Within PBEsol on HSE06 geometries, Hg on Si's site in alpha-quartz SiO2 (space group P3221) (charge -1, spin 1/2, about C2 symmetry, nucleus: O with 1 Si at 1.58 Å and 1 Hg at 2.20 Å, 2.2 Å from the atom with the most spin, mean of 2 alike) is found to have an isotropic ¹⁷O hyperfine constant A_iso of -18.9 MHz, a ¹⁷O anisotropic hfi parameter (A∥ − a)/2 of -33.4 MHz and a spin-up minus spin-down electron count in the atom's Voronoi cell of 0.216 electrons.
Within optB86b-vdW on r2SCAN geometries, iridium substituting for palladium (IrPd) in Pd₂Si (space group P6̄2m, no. 189) (lowest-energy inequivalent site) (remark: not checked against measurements) is found to have a solution energy of Ir relative to bulk Ir and bulk Pd of 0.32 eV.
CaAu2 (space group Imma) was studied in LAK (remark: not checked against measurements), where its resistivity–mean free path product for transport along a, constant-λ approximation equals 13.2 ×10⁻¹⁶ Ω m², its b-axis ρ₀λ figure of merit in the constant-mean-free-path approximation equals 23.2 ×10⁻¹⁶ Ω m², its product of bulk resistivity and electron mean free path for current along c, with constant mean free path equals 15.0 ×10⁻¹⁶ Ω m² and its directionally averaged resistivity–mean free path product, constant-λ approximation equals 16.2 ×10⁻¹⁶ Ω m².
Within r2SCAN with HSE06 band edges, palladium substituting for barium (PdBa) in tetragonal BaTiO₃ (space group P4mm, no. 99) (remark: the perfect host is probably unstable at 0 K; such peaks were too low in GaN) is found to have a luminescence peak if a centre of charge +1 captures an electron radiatively of 1.25 eV.
Within r2SCAN+rVV10//rev-vdW-DF2, SiHCl₃ on N(CH₃)₂-covered, Si-terminated Mo₃Si(110) (N(CH₃)₂ coverage 3.7 nm⁻²) (in-plane cell area 1.35 nm²) (remark: the same calculation in rev-vdW-DF2 missed its lab check on clean surfaces; the search may have missed a lower arrangement of the layer) is found to have an adsorption energy E_ads (negative = bound) of -0.38 eV.
An F atom (bonded to Al of the surface) of reacted F2 (split into 2 × F (on Al)) on clean AlN(101̄0) (surface coverage 1.08 nm⁻²) was studied in r2SCAN ΔSCF on r2SCAN+rVV10 geometries (remark: not checked against measurements; other products may be lower), where its F 1s core-level shift with respect to F bound to another F in gaseous F₂ equals -7.52 eV, its F 1s XPS shift, initial-state part (ref. F bonded to F in F₂ gas) equals -5.35 eV and its final-state relaxation contribution to the F 1s chemical shift referenced to F bonded to F in the free F₂ molecule equals -2.17 eV.
Within RPBE, interstitial Ru next to a vacancy of Al in Ni2Al3 (space group P-3m1) (vacancy on the 1a Al site, in a hole beside the vacant site) (remark: not checked against measurements) is found to have a formation energy relative to that of Ru on Al's site, at the 1a Al site of -0.98 eV, a formation energy above that of the most favorable Ru site, at the Ni-rich extreme where the formation energy of a native defect falls to zero of 2.06 eV, a formation energy above that of the most favorable Ru site, at the Al-rich extreme where the formation energy of a native defect falls to zero of 2.90 eV and a formation energy relative to the most stable Ru site, at the midpoint of the chemical potential range of 2.35 eV.
solid La(C13H28N3)3 (C13H28N3 has SMILES CC(C)N=C([N-]C(C)C)N(C(C)C)C(C)C) (molecular crystal, space group P21/c, 4 formula units per primitive cell, hypothetical packing copied from the Ce analogue) was studied in rev-vdW-DF2 (remark: this method missed its lab check on differences between like compounds; this functional's sublimation energies depend on the pseudopotentials), where its E_sub (no ZPE or thermal corrections) equals 184.6 kJ/mol, its latent heat of sublimation at 298 K, estimated by subtracting 2RT from the static energy equals 179.6 kJ/mol, its E_coh (relative to isolated molecules at the in-crystal geometry) equals 195.4 kJ/mol and its energy change on relaxing an isolated molecule from its crystal geometry equals -10.8 kJ/mol.